First-principles data

α-quartz SiO2 (P3221), F on O's site next to Zr on Si's site, in its lowest form at each charge by HSE06 (remark: not checked against measurements) -> ΔV_rel (q = -1, E_F = E_V) 32.5 Å3, relaxation volume ΔV_rel of the -1 charge state, Fermi energy at the conduction band edge 15.7 Å3, dE_f/dε_∥ ((001) biaxial strain, tension positive, charge state -1, E_F = E_VBM) -128 meV/%, strain derivative of the defect formation energy for uniaxial stress along [100] (tensile strain positive), charge state -1, E_F at the VBM, minimum over defect orientations -111 meV/%, formation energy change per unit tensile strain under [100] uniaxial stress, highest value over orientations, q = -1, E_F at the valence band maximum -9 meV/%
amorphous TiSi2O6, one CO molecule, at one cell's lowest site, centred 2.5 Å from the nearest atom of the undisturbed glass, closest contact C to Ti 2.41 Å by r2SCAN on r2SCAN+rVV10 geometries (remark: not checked against measurements; a learned potential made the glass; bonds of the glass change; counted from a lower form of the glass) -> solution energy (relative to the free gas, negative if bound) -0.18 eV
second transition state in the aqueous cleavage of the Si-N bond of Si(NHSiH₃)₂F-NHSiH₃ (a silicon nitride cluster model) by HF with H₃PO₄, 3 further explicit waters, etchant at 1 mol/L, its parts already together, associative path; at this point: H transfer by ωB97M-V/SMD//B3LYP-D4 -> WBI(Si–N_leaving) 0.66, IAO atomic charge at the Si centre 1.84 e, intrinsic atomic orbital (IAO) charge of the departing nitrogen -1.06 e
(0001) face of wurtzite-structure ZnO after hydroxylation, carrying 5.6 OH bridges per nm², C atom (in C2H5OZn; bonded to 2 H, O and C) of the adsorbed product of the step O-ZnEt* + H2O2 → O-Zn(OEt)* + H2O (earlier: ZnEt2 binds at O-H and loses Et as C2H6), coverage 0.92 per nm² by HSE06 ΔSCF on r2SCAN+rVV10 geometries (remark: its lab check passed, but had no case like this; the slab has an unscreened polarization field; the slab's own field lowers the top's lines by roughly 0.2 eV against the substrate's; the product may have lower forms) -> C 1s binding energy (referenced to the vacuum level of the adsorbate-free surface, calibrated to one measured line) 289.37 eV